DFT results

formula, case, method, remark, out-of-plane electric field in the film (negative if it opposes the polarization) [MV/cm]
shorted FeCAP made of (001)-oriented Pca21 Hf0.5Zr0.5O2 and W(110) electrodes, "8 cation planes thick, ordered alloy, bcc W strained to fit the film, abrupt single-domain model, polarization counted from cubic fluorite, with 1/2 O removed and 1/2 N added for each outermost cation at its top interface, polarized toward the top interface", LDA on r2SCAN+rVV10 geometries, not checked against measurements, -1.1